Calculated properties

Task: estimate the DFT (PBEsol) result for tetragonal (P42/nmc) HfO2 with La on 9.38% of the cation sites and P on 9.38% of the cation sites (stress-free, one quasi-random Hf26La3P3O64 cell) (remark: the same calculation in r2SCAN+rVV10 missed its lab check; the tetragonal cell is distorted, and is tetragonal only on average).
Answer: ΔE relative to the monoclinic phase -88.7 meV per formula unit